Within r2SCAN meta-GGA, La2Pt3ZnSn4 (#115) (+3% biaxial strain parallel to (001)) is found to have an a-axis length of 4.714 Å, a c lattice constant of 10.48 Å, a ρ_calc of 10.01 g/cm3, an average nearest-neighbor distance of 2.815 Å, a shortest center-to-vertex distance in the Sn coordination polyhedron of 2.615 Å and a d_max from Sn to its first coordination shell of 2.720 Å. Within r2SCAN meta-GGA, InGa6N4As3 (#160) (-1% biaxial strain parallel to (0001)) is found to have an a-axis length of 3.546 Å, a c lattice constant of 62.77 Å, a ρ_calc of 5.931 g/cm3, an average nearest-neighbor distance of 2.064 Å, a shortest center-to-vertex distance in the As coordination polyhedron of 2.323 Å and a d_max from As to its first coordination shell of 2.624 Å.